DFT results

| compound | system | functional | remark | ¹⁷O NMR quadrupolar coupling parameter C_Q [MHz] | electric field gradient asymmetry parameter |
|---|---|---|---|---|---|
| amorphous InGaZnO4 | O atom (bonded to 2 In and 1 Ga; 3.96 Å from the defect) at interstitial H (charge +1; as a hydroxyl; nearest metals Ga at 2.4 Å, Ga at 2.6 Å, In at 2.7 Å, In at 2.8 Å and In at 2.8 Å) | DFT (r2SCAN) | such values missed their lab check; a learned potential made the glass | 5.77 | 0.56 |